Calculated properties

MgAl [R-3m] | GGA-PBE | elastic Debye temperature θ_D: 438.1 K
β-germanium(IV) nitride [P6_3/m, No. 176], under biaxial strain of +0.5% in the (0001) plane | HSE06@PBE | computed band gap: 3.48 eV
half-Heusler FeTaSb, uniaxially strained by +1.5% along [110] | GGA-PBE (remark: without LO-TO splitting) | maximum zone-center phonon frequency (no LO-TO splitting): 268 cm⁻¹
Pb2ZnBr6 [I4/mmm] | rVV10 | computed minimum direct band gap: 1.803 eV